When ZrO2 (monoclinic, P21/c) is measured, the highest zone-centre phonon is 757 cm⁻¹ (highest Raman-active mode, Raman spectroscopy). According to DFT (r2SCAN), ZrO₂ (Pbcn, no. 60) (remark: without LO-TO splitting) has a highest zone-center phonon frequency of 769 cm-1.
According to MACE-MPA-0 (machine-learned potential), Nb₂AsP (Imm2, no. 44) (-0.5% uniaxial strain along [100]) (remark: without LO-TO splitting) has a highest zone-center phonon frequency of 293 cm-1.
At the PET-OMat-S (machine-learned potential) level, ScNbO₄ (P-4m2, no. 115) (at 9 GPa) (remark: without LO-TO splitting) shows a highest zone-center phonon frequency of 665 cm-1.
According to DFT (PBEsol), BiInGa2O6 (P-3m1) (remark: without LO-TO splitting) has a highest zone-center phonon frequency of 651 cm-1.